Calculated properties

We ran r2SCAN+rVV10 on GaMe3 adsorbed on AlN(10-10), with one OH on each top Al and one H on each top N (adsorbed without dissociation, 1.08/nm²) (remark: not checked against measurements; the surface is metastable, as it has a lower form) and found that its adsorption energy E_ads (negative = exothermic) is -0.97 eV.
When randomly distributed substitutional F on Rh sites in rhodium metal (Rh) (Fm3̄m) (concentration of 12.0 per 100 host sites, no thermal vibrations, isotropic average) is calculated with PBEsol + Kubo-Greenwood (remark: the lattice partly rebuilt itself on relaxing), the electrical resistivity in the T → 0 limit is 42.3 uOhm cm and the residual electrical resistivity normalized by defect concentration is 3.5 μΩ cm per % of sites.
When a lead adatom on tungsten (100) is calculated with transition-state theory on PBEsol with r2SCAN+rVV10's prefactor (remark: the same calculation in r2SCAN+rVV10 missed its lab check on barriers), the k_hop per path along the easiest direction (T = 25 °C) is 0.0077 s⁻¹, the k_hop per path along the easiest direction (T = 100 °C) is 6.7 s⁻¹, the k_hop per path along the easiest direction (T = 250 °C) is 15000 s⁻¹ and the k_hop per path along the easiest direction (T = 400 °C) is 1.1e+06 s⁻¹.
We ran r²SCAN on a Si vacancy near the interface of SiO2 on relaxed Si0.25Ge0.75(001) (0.2 Å into the amorphous SiO2 from interface 1, at a site bonded to 2 O + 2 Si) (remark: one site in one model; shallow levels aren't counted) and found that its defect charge q stable over the whole Si₀.₂₅Ge₀.₇₅ bandgap is 0.00 e.
When the reaction CH3* → CH2* + H* (decomposition of an adsorbed fragment; the group's H moves to a surface Al atom that is two bonds from its site, and its C atom bonds to a surface As atom that is bonded to its site) at two bonded surface atoms (Al-CH3 and As-H) on otherwise adsorbate-free AlAs(110) (lateral cell size 1.36 nm²) is calculated with r2SCAN+rVV10 (remark: this method missed its lab check on barriers), the activation energy is 3.04 eV and the energy barrier in the reverse direction is 1.78 eV.
When the reaction NiCp(NO)* → Ni(Cp)* + NO* on Al/Ni-terminated NiAl(110) precovered with 3.0 (Cp) per nm² (1.64 nm² cell) is calculated with optB88-vdW//rev-vdW-DF2 (remark: the same calculation in rev-vdW-DF2 missed its lab check on clean surfaces' barriers; any barrier to entering the layer is left out), the transition-state level on the energy profile, with the gas-phase reactant as zero is -1.06 eV.
We ran transition-state theory on r2SCAN+rVV10 on the etch step (*O)2Si(OH)2 + HF(g) → (*O)SiF(OH)2 + *OH (HF breaking the Si-O back bond) on amorphous SiO₂ slab with an areal density of 4.1 OH per nm² (four-coordinate silicon site, initial bond distances to oxygen 1.60, 1.63, 1.64 and 1.64 Å, 1.45 nm² cell) (remark: this method missed its lab check on barriers; one patch of a glass that a learned potential made; one site of one small amorphous model; the surface is metastable, as it has a lower form) and found that its log10(k/s⁻¹) from the adsorbed state at 25 °C is -6.1, its log10(k/s⁻¹) from the adsorbed state at 250 °C is 1.9 and its log10(k/s⁻¹) from the adsorbed state at 600 °C is 6.1.
We ran r²SCAN on α-Ga2O3 (R-3c) with Ti on 3.12% of the Ga sites (1.3×10²¹ cm⁻³) (periodic array of neutral dopants, at the undoped r2SCAN lattice, site symmetry 1, no spin-orbit coupling) (remark: not checked against measurements; another form is close in energy, and other methods may prefer it; dopant states pin the Fermi level, so the carrier count is an estimate) and found that its mean energy of the third-lowest minority-spin Ti d level in the conduction band (above the valence band edge) is 7.07 eV, its bottom of the third-lowest minority-spin Ti d level in the conduction band (above the valence band edge) is 6.94 eV, its top of the third-lowest minority-spin Ti d level in the conduction band (above the valence band edge) is 7.17 eV, its filling of the third-lowest minority-spin Ti d level in the conduction band is 0.0 % and its share on Ti of the third-lowest minority-spin Ti d level in the conduction band is 31 %.
When C_O+H near the a-SiO₂/a-InGaZnO₄ interface (model 2) (d_int = 1.7 Å (in a-SiO₂, from interface #1)) is calculated with r²SCAN (remark: one site in one model; includes a wider rearrangement of the stack; an unsure charge correction; the passivant doesn't stay bonded at the defect; a nearby site is lower; a lower state of another sort isn't counted; not checked against measurements), the energy gain on capture of a free H atom (positive if bound), Fermi level at the a-InGaZnO₄ valence band maximum is 3.32 eV.
We ran ωB97M-V//ωB97X-D3(BJ) on the reaction of GeH(OH)₃ with H₂O to form Ge(OH)₄ and H₂ in the gas phase and found that its Δ_rH(298 K) is -36.5 kJ/mol, its Δ_rG(100 °C, 1 bar) is -19.8 kJ/mol, its Δ_rG(200 °C, 1 bar) is -16.0 kJ/mol, its Δ_rG(300 °C, 1 bar) is -12.4 kJ/mol and its Δ_rG(400 °C, 1 bar) is -9.2 kJ/mol.
When the reaction MoH2Cp2* + O* → MoH2(Cp)* + cyclo[CH(O)CHCHCHCH]* on Mo(111) is calculated with harmonic transition-state theory on RPBE//rev-vdW-DF2 (remark: an adsorbate's ring lies on the surface, and has nearly left its metal; the barrier may be far too high, as the path may not begin at the reactant's lowest pose; DFT didn't follow the whole path), the lg(k_f/s⁻¹) at 200 °C, site-normalised, unit coverages is -8.3, the lg(k_f/s⁻¹) at 300 °C, site-normalised, unit coverages is -4.6 and the lg(k_f/s⁻¹) at 400 °C, site-normalised, unit coverages is -1.9.
We ran r2SCAN+rVV10//rev-vdW-DF2 on the reaction Si2Cl6* → SiCl2SiCl3* + Cl* on Co/Si-terminated CoSi(100) precovered with 2.6 acac per nm² (1.56 nm² cell, acac: acetylacetonate) (remark: the same calculation in rev-vdW-DF2 missed its lab check on clean surfaces' barriers; getting through the layer probably has a higher barrier; the slab's lower magnetic state isn't used; it binds differently on the clean surface; the clean surface's cell may differ in width) and found that its TS energy shift, covered minus clean surface, gas-referenced is 1.93 eV.
We ran HISS on a Ga dangling bond with two Sb and one O back-bond near the Al₂O₃/Ga-terminated GaSb(001) interface (0.2 Å into the GaSb from interface 1, the upper cation-terminated (001) face of GaSb against Al2O3, total charge +1, reaction: Ga-H + H on an anion → bare Ga + H2) (remark: one path at one site in one model; not checked against measurements) and found that its transition state (TS) energy with the zero set at the non-interacting neutral dangling bond, gas-phase H₂ and GaSb valence-band-edge hole is 0.00 eV and its final-state energy E_FS measured from the separated neutral dangling bond, gas-phase H₂ and hole at the top of the GaSb valence band is -0.33 eV.
When the bimolecular gas-phase exchange NbBr₅ + BCl₃ → NbBr₄Cl + BBrCl₂ is calculated with PBE0-D3(BJ)//ωB97X-D3(BJ) (remark: not checked against measurements), the enthalpy change at 298 K from the separated reactants to the singlet activated complex of step 1 of 2 is 2.0 kJ/mol.
When the decomposition of SiClI₃* into SiI₃* and Cl* over the Mo/Si-terminated (110) facet of MoSi₂ in its tetragonal phase is calculated with harmonic transition-state theory on RPBE//rev-vdW-DF2, the log10 k_fwd (s⁻¹) at 200 °C is 7.5, the log10 k_fwd (s⁻¹) at 300 °C is 8.4, the log10 k_fwd (s⁻¹) at 400 °C is 9.0, the 300 °C reverse rate constant per site at unit coverages, log10(k/s⁻¹) is 2.9 and the log10 of the reaction probability per gas-surface collision at 300 °C is 0.0.
When an Ag-on-Si substitution in 3C-silicon carbide (F4̄3m) (total magnetic moment 3 μB for q = 0 and 2 μB for q = -1) is calculated with DD-r2SCAN (remark: the spin is unsure), the generalised configuration coordinate offset ΔQ between the 0 and -1 charge states is 0.70 amu^½ Å and the largest shift in atomic position between the relaxed 0 and -1 charge states is 0.04 angstrom.
When a C atom (in C2H6Al; bonded to 3 H and Al) of reacted AlMe2Cl (split into C2H6Al (on F, O and Zn) and Cl (on Zn)) on fluorinated ZnO(101̄0) surface of wurtzite, 11.9 F per nm² (at a coverage of 0.75/nm²) is calculated with HSE06 ΔSCF on r2SCAN+rVV10 geometries (remark: its lab check passed, but had no case like this; the surface is metastable, as it has a lower form; other products may be lower), the C 1s core ionization energy (relative to the vacuum level of the surface with no adsorbate, calibrated using one experimental peak) is 289.05 eV.
When Al(C₂H₅)₃* → Al(C₂H₅)₂* + C₂H₅* on PF₃-precovered (3.0 nm⁻²) Al/Rh-terminated RhAl(110) (lateral cell area: 1.01 nm²) is calculated with r2SCAN+rVV10//rev-vdW-DF2 (remark: the same calculation in rev-vdW-DF2 missed its lab check on clean surfaces' barriers; the layer rearranges into a higher form than its reference, and a lower one may exist), the transition-state level on the energy profile, with the gas-phase reactant as zero is -1.10 eV and the TS energy shift, covered minus clean surface, gas-referenced is 0.74 eV.
When polar o-phase ZrO₂ (Pca21, No. 29) with Se at an anion-site fraction of 3.12% (Zr₃₂O₆₂Se₂ supercell, zero stress) is calculated with GGA-PBEsol (remark: not checked against measurements), the B_VRH is 193 GPa and the shear modulus G (VRH) is 83 GPa.
When the sublimation 1/2 Ti2(thd)2(OiPr)6(s) → TiC20H40O5(g) (ordered model of a disordered molecular crystal, space group P1̄, Z = 1 (primitive cell), hypothetical packing from the Hf analogue) is calculated with r2SCAN-D4//rev-vdW-DF2 (remark: the same calculation in rev-vdW-DF2 missed its lab check on differences between like compounds), the energy of sublimation in the static-lattice approximation is 151.9 kJ/mol and the subl. enthalpy (298 K) is 148.0 kJ/mol.
When the reaction GeH3* → GeH2* + H* (decomposition of an adsorbed fragment; the group's H moves to a surface Si atom that is two bonds from its site) at the two atoms of one dimer (Si-GeH3 and Si-H) on otherwise clean (2×1)-Si(001) with a lone Ge atom right below the active site (lateral cell area of 2.36 nm²) is calculated with transition-state theory on r2SCAN+rVV10 (remark: this method missed its lab check on barriers; a lower path may exist; may be too high, as neighbouring dimers tilt alike at a saddle), the log10 k (k in s⁻¹) at 400 °C is 6.9, the log10 k (k in s⁻¹) at 600 °C is 8.1, the log10 k (k in s⁻¹) at 800 °C is 8.8 and the log10 k (k in s⁻¹) at 1000 °C is 9.3.
We ran ωB97M-V/SMD//B3LYP-D4 on the intermediate in the aqueous cleavage of the Si-O bond of Si(OH)3-OPO(OH)2 (a cluster model of phosphosilicate glass) by HF with H3PO4 (3 further explicit waters, etchant at 1 mol/L, its parts already together, associative path; at this point: adduct) and found that its Wiberg index of the scissile Si–O bond to the leaving group is 0.49, its IAO net charge q(Si) of the central atom is 1.93 e, its IAO atomic charge on the departing O atom is -0.98 e and its bond order (Wiberg) of the new Si–F linkage is 0.51.
When the etch step (*Si)(*SiH)2Si• + CCl4(g) → (*Si)(*SiH)2SiCl + CCl3(g) (the dangling bond taking Cl from CCl4) on Si(110) with a single hydrogen atom chemisorbed on each first-layer silicon atom (1.25 nm² slab model) is calculated with HSE06-D3(BJ)//r2SCAN+rVV10 with a ωB97M-V cluster correction (remark: not checked against measurements), the initial-state adsorption energy E_ad (negative for binding) is -0.40 eV, the energy of reaction for infinitely separated reactants and products is -1.37 eV, the energy of reaction from infinitely separated reactants to surface-bound products prior to desorption is -1.70 eV and the desorption energy of the gas-phase product is 0.33 eV.
We ran DD-RSH-CAM on a Na-on-In substitution in ordered In₀.₂₅Al₀.₇₅P (P4̄3m) (chemically ordered alloy) and found that its zero-phonon transition energy for electron capture by the q = -1 defect is 1.36 eV, its relaxation energy E_rel (electron capture, initial charge -1) is 0.31 eV, its mean energy of the phonons coupled to electron capture by a center of charge -1 is 37 meV, its Huang–Rhys factor (lower bound) for electron capture in the -1 charge state is 8.4, its classical energy barrier to non-radiative electron capture by the defect in charge state -1 is 0.86 eV and its peak photon energy emitted if electron capture by the -1 charge state is radiative is 1.04 eV.